According to ωB97M-V//ωB97X-D3(BJ), gaseous SbOF3 (name: trifluorooxoantimony) has a weight of Sb-centered 5s orbitals in the relaxed anion's excess-electron orbital of 29 %, a weight of O-centered 2p orbitals in the relaxed anion's excess-electron orbital of 25 %, a weight of F-centered 2p orbitals in the relaxed anion's excess-electron orbital of 24 %, a weight of Sb-centered 5p orbitals in the relaxed anion's excess-electron orbital of 16 %, a fraction of the relaxed anion's excess-electron orbital outside the occupied free-atom shells of 4 % and a root-mean-square orbital radius r_rms of the excess electron (relaxed anion) of 1.8 Å.